First-principles data

Crystal; Symmetry; System; Method; Bulk modulus [GPa]; measured
Y3Co2Sn4; P-6; -; PET-OMat-S (machine-learned potential); 82; -
CaIn2Se4; P-42m; -; DFT-HSE06; 27; -
ordered Ag2Te0.5Se2.5; I4/m; -; MACE-MPA-0 (machine-learned potential); 49; -
TaIr3Ga2; P4/mmm; under an applied pressure of 5 GPa; DFT-PBEsol; 291; -
V2Rh3Pt; Cmmm; -; MACE-MPA-0 (machine-learned potential); 237; -
ordered BaMg0.75Zn0.25; P4/mmm; -; DFT-PBEsol; 19; -
V3Co4Ge2Si2; Immm; -; DFT-PBEsol; 210; -
YAlO3; R-3c; -; DFT-r2SCAN; 213; YAlO3 (Pnma): bulk modulus 192 GPa